Crystal	Case	Method	Remark	Result
interface-adjacent H interstitial in the Al2O3/Al0.25Ga0.75N(0001) heterostructure	1.2 Å into the amorphous Al2O3 from interface 1, the Ga face, (0001), of Al0.25Ga0.75N against Al2O3, bonded to 1 O at charge +1, bonded to 1 Al at charge -1	DFT-r2SCAN	one site in one model; a metastable level in HSE06; the H stays a proton, with its electrons on the stack's own atoms; its depth differs with its charge; the same calculation in HSE06 missed its lab check	(0/-1) charge transition level above the VBM of Al0.25Ga0.75N 2.25 eV
interstitial H near Si3N4 on polar Al0.25Ga0.75N faces	1.4 Å into the amorphous Si3N4 from interface 1, the metal face, (0001), of Al0.25Ga0.75N against Si3N4, bonded to 1 N at charge +1, bonded to 1 Si at charge -1	HISS	one site in one model; a metastable level in HSE06; the H stays a proton, with its electrons on the stack's own atoms; the same calculation in HSE06 missed its lab check	(+1/0) charge transition level above the VBM of Al0.25Ga0.75N 4.46 eV